DFT results

Task: estimate the LAK result for W5MoN6 in #25 (+2.25% shear strain between [010] and [001]).
Answer: calculated band gap 0.00 eV

Q: What does PBE+D3(BJ) give for 1T-HfSe2 in P-3m1?
A: The Hill-averaged shear modulus GH is 27.06 GPa, the isotropic Young's modulus in the Voigt–Reuss–Hill (VRH) scheme is 65.17 GPa, the c11 is 120.1 GPa, the c12 is 23.51 GPa and the c13 is 8.90 GPa.

Task: estimate the HSE result for a sheet of MgSn3O4 (remark: doubtful).
Answer: conduction band minimum below the vacuum level 2.37 eV

Task: estimate the PET-OMat-S (machine-learned potential) result for InSbNAs in #156.
Answer: lowest ω_opt(Γ) (< 0 if imaginary) 57.63 cm-1

Task: estimate the GGA-PBE result for cubic lead titanium oxide.
Answer: ΔHf -2.30 eV/atom
When PbTiO3 (tetragonal, P4mm) is measured, the formation enthalpy is -1145.2 kJ/mol, or -2.3738 eV/atom (298 K).

Task: estimate the GGA-PBE result for Ta2O5 in Cmmm (-1% biaxial strain in the (100) plane).
Answer: largest O–ligand distance in the first coordination shell 2.207 angstrom and strain along the (100) plane normal 0.691 %

Task: estimate the GGA-PBEsol result for Pb3Si5 in Amm2 (+2.4% shear strain between [001] and [010]).
Answer: mean nearest-neighbour distance 2.480 angstrom, d_min(Si–first shell) 2.368 angstrom and largest Si–ligand distance in the first coordination shell 2.756 angstrom

Task: estimate the GGA-PBE result for ordered Sc0.5Ga0.5N in #166 (-0.5% biaxial strain in the (10-10) plane).
Answer: lowest ω_opt(Γ) (< 0 if imaginary) 122.0 cm-1, orientationally averaged electronic relative permittivity εr,∞ 9.043 and n∞ (orientational average) 3.007